Computed values

unsupported 2-cation-layer (010) slab cleaved from ferroelectric o-Hf0.5Zr0.5O2 (Pca21), polar axis c, Hf and Zr in alternate planes, with 2 H2O taken up on each face per 27 Å² cell | r2SCAN+rVV10 (remark: not checked against measurements) | mean cation Bader charge in cation layer 1 (counted from the surface, mean of both faces) 2.68 e
freestanding nanosheet of polar Pmn2_1-phase HfO2 with (011) faces and 5 cation layers, indexed on a 3.4 × 5.1 × 3.8 Å cell, with 1 × (OH⁻ added on the positive face and H⁺ added on the negative face) per 43 Å² cell, faces named by its polarization as cut | r2SCAN+rVV10 (remark: not checked against measurements; the film left that phase as it relaxed, and what it became depends on the search) | mean cation Bader charge in cation layer 1 (counted from the polarization's positive face) 2.63 e | mean cation Bader charge in cation layer 2 (counted from the polarization's positive face) 2.66 e | mean cation Bader charge in cation layer 3 (counted from the polarization's positive face) 2.65 e | mean cation Bader charge in cation layer 4 (counted from the polarization's positive face) 2.66 e | mean cation Bader charge in cation layer 5 (counted from the polarization's positive face) 2.64 e